monoclinic VSnS3Se in P2_1/m, [001] axis strained uniaxially by +1.5% by PBE+D3(BJ) -> net spin moment 0.14 μB per atom
cubic Ti4PdPt3Sn4 in P-43m, +4.5% shear, axes [110] and [001] by PBEsol -> directionally averaged hole effective mass (harmonic mean) 0.773 m0, strain energy 8.354 meV per atom, shearing stress 3.057 GPa